Calculated properties

PBEsol gives the band of the bend of OH bonded to Si (2 modes per cell) at the reacting site before the step O-HfI3* + NH3 → O-HfI2(NH2)* + HI (earlier: HfI4 binds at O-H and loses I as HI) on α-cristobalite SiO2(101) with 4.9 single silanols per nm² (1.6 nm² cell) (remark: not checked against measurements) an IR intensity per cell with the field normal to the surface of 100 km/mol.